DFT results

DFT (PBEsol) run on 3C-carborundum [F-43m, #216] finished: total energy with respect to the P3m1 structure = 1.00 meV/atom
DFT (PBEsol) run on InPb [Pm-3m, #221] finished: DOS within ~0.2 eV of E_F = 0.485 states/eV per atom, average v_F = 13.25 10⁵ m/s, elastic modulus C11 = 41.75 GPa, elastic modulus C12 = 49.18 GPa, elastic modulus C44 = 15.16 GPa
DFT (PBEsol) run on FeCu3 [P4/mmm] finished: magnetization M = 0.00 μB/atom
PBE+D3(BJ) run on W2Ta2Se7Te [P3m1, #156] finished: DOS within ~0.4 eV of E_F = 0.386 states/eV per atom
DFT (PBEsol) run on HfSn3Se8, sheet, -2% in-plane biaxial strain (remark: doubtful) finished: DOS within ~0.2 eV of E_F = 0.106 states/eV per atom
PBE+D3(BJ) run on Bi4Te2Se [R-3m, #166], uniaxial strain ε = +0.8% along [1-100] finished: lowest zone-center optical phonon frequency (negative if imaginary) = 30.37 cm^-1
GFN1-xTB (tight binding) run on InGa2N3 [Cm], +2% biaxial strain in the (100) plane, other dimensions held finished: energy relative to the unstrained structure = 7.125 meV/atom, direction-averaged in-plane stress σ_ip (positive for tension) = 3.812 GPa
DFT (PBEsol) run on GeHf5N8 [Pm] (remark: doubtful) finished: directional harmonic mean hole mass ⟨1/m_h*⟩⁻¹ = 1.757 m_e
PET-OMat-S (machine-learned potential) run on Cd2Hg2S3Se [P3m1, #156] finished: elastic modulus C44 = 14.42 GPa, Poisson's ratio (Hill) = 0.353, longitudinal sound speed in the polycrystalline material = 3.418 km/s, polycrystalline transverse sound velocity = 1.631 km/s, Debye temperature Θ_D from the average sound velocity = 180.9 K
HSE06@PBE run on InGaAl2O6 [R3, #146], under an applied pressure of 2 GPa finished: computed minimum direct energy gap = 4.893 eV
DFT-LDA run on HgZn2In [F-43m, #216] finished: lowest zone-center optical phonon frequency (negative if imaginary) = 54.57 cm^-1
PET-MAD-S 1.6+D3(BJ) (machine-learned potential) run on Mo4S7Se [Cm, #8], uniaxial strain ε = +1.5% along [010] finished: cell volume per atom = 18.4 Å^3/atom
PBE+D3(BJ) run on CuSn2 [I4/mmm] finished: lowest zone-center optical phonon frequency (negative if imaginary) = 38.44 cm^-1
DFT (PBEsol) run on KIF4 [I4/mcm] (remark: without LO-TO splitting) finished: highest optical phonon frequency at Γ = 498 cm^-1
DFT-LDA run on Zr3Ge3N8 [R3, #146] finished: computed bandgap = 2.16 eV
PET-OMAD-S (machine-learned potential) run on BaCaTi2O6 [P4/mmm], -1% uniaxial strain along [001] finished: energy relative to the unstrained structure = 1.021 meV/atom, uniaxial stress (tension positive) = -2.800 GPa
GW (G0W0 from PBE) run on MgZnO2 [P-4m2, #115], biaxially strained by +1.5% in the (001) plane finished: computed bandgap = 3.56 eV [experimental value: Mg0.5Zn0.5O (alloy): band gap = 4.5 eV (film, metastable solid solution)]
r2SCAN meta-GGA run on Hf2SnSiO8 [I-4m2] finished: unit-cell parameter a = 6.679 Å, cell parameter along the c axis = 6.377 Å, mass density = 7.376 g/cc, ⟨d_NN⟩ = 1.834 Å, minimum first-shell distance around Sn = 1.912 Å, distance from tin to the furthest atom in its first coordination sphere = 1.912 Å
PBE0 run on TiGeO4 [Cmmm], at 7.5 GPa finished: computed minimum direct energy gap = 3.568 eV
GFN1-xTB (tight binding) run on In2Ga5AlN8 [Cm], +4.5% biaxial strain in the (100) plane, other dimensions held finished: energy relative to the unstrained structure = 34.03 meV/atom, direction-averaged in-plane stress σ_ip (positive for tension) = 7.949 GPa
r2SCAN meta-GGA run on ZrTaAlC [P-3m1, #164] finished: cell volume per atom = 15.7 Å^3/atom
r2SCAN meta-GGA run on Ag2InSb [P4/mmm] (remark: doubtful: it includes the strain energy of another functional's geometry) finished: enthalpy of formation = 0.12 eV atom⁻¹
DFT (PBE) run on HfTiO4 (hafnium titanate) [Pmmn, #59], under an applied pressure of 5 GPa finished: distance from titanium to the furthest atom in its first coordination sphere = 1.961 Å, volume strain ε_V = -3.062 %
r2SCAN meta-GGA run on BaSrZr2O6 [P4/mmm, #123] finished: mass density = 5.731 g/cc, ⟨d_NN⟩ = 2.253 Å, unit-cell parameter a = 4.178 Å, cell parameter along the c axis = 8.356 Å, average nearest-neighbor distance at the 6-coordinate Zr site = 2.089 Å